{"formula": "SrAg2F8", "sg": "I422", "case": "electrons", "xc": "r2SCAN with spin–orbit coupling", "Seebeck coefficient at 300 K (doping 1e+18 per cm³) [μV/K]": -729, "Seebeck coefficient at 300 K (doping 1e+19 per cm³) [μV/K]": -530, "Seebeck coefficient at 300 K (doping 1e+20 per cm³) [μV/K]": -333, "Seebeck coefficient at 300 K (doping 1e+21 per cm³) [μV/K]": -142}
{"formula": "Ag₆TeS₂", "sg": "C2/m", "xc": "r2SCAN+rVV10", "remark": "has imaginary modes; may be too low, without LO-TO splitting", "highest phonon frequency [cm-1]": 294}